Q: What does GGA-PBEsol give for the band of the bend of OH bonded to Si (the higher in wavenumber of 2 such; one mode per cell) at the reacting site before the step O-H* + O-Ru(EtCp)* → (O)2Ru* + EtCpH (earlier: Ru(EtCp)(dmpd) binds at O-H and loses dmpd as Hdmpd; dmpd = 2,4-dimethylpentadienyl) on amorphous SiO2 with 4.1 OH per nm² (1.5 nm² cell) (remark: not checked against measurements; one small patch, and a learned potential made the glass; rough, from few k-points)?
A: The I_IR per cell (in-plane, x + y) is 4.5 km/mol.